DFT results

Ga3Rh9Y3Si2 in P-62m, #189 / r2SCAN / reflectance (450 nm) 48 % / reflectance (550 nm) 54 % / reflectance (633 nm) 53 % / reflectance (650 nm) 53 %
InNbTa in I4mm, #107 / r2SCAN / reflectance (450 nm) 49 % / reflectance (550 nm) 48 % / reflectance (633 nm) 49 % / reflectance (650 nm) 50 %
Zn3Ni2La4 in P2/m, #10 / r2SCAN / reflectance (450 nm) 56 % / reflectance (550 nm) 58 % / reflectance (633 nm) 58 % / reflectance (650 nm) 58 %
FePt4Au in P4/mmm / r2SCAN / reflectance (450 nm) 64 % / reflectance (550 nm) 68 % / reflectance (633 nm) 70 % / reflectance (650 nm) 70 %
MgHf2Zr in P4/mmm / r2SCAN / reflectance (450 nm) 56 % / reflectance (550 nm) 56 % / reflectance (633 nm) 62 % / reflectance (650 nm) 63 %
CuCaSi3 in I4mm, #107 / r2SCAN / reflectance (450 nm) 59 % / reflectance (550 nm) 57 % / reflectance (633 nm) 55 % / reflectance (650 nm) 55 %
Y2AsS in R-3m / r2SCAN / reflectance (450 nm) 25 % / reflectance (550 nm) 17 % / reflectance (633 nm) 8 % / reflectance (650 nm) 5 %
Al4InAu3Ca2 in P-4m2, #115 / r2SCAN / reflectance (450 nm) 52 % / reflectance (550 nm) 56 % / reflectance (633 nm) 62 % / reflectance (650 nm) 63 %